Ag1 In1 S4 Zn2 (No. 121) was studied in HSE06, where its calculated least direct gap equals 2.18 eV, its density equals 4.50 g/cm³ and its energy above competing phases equals 17 meV/atom.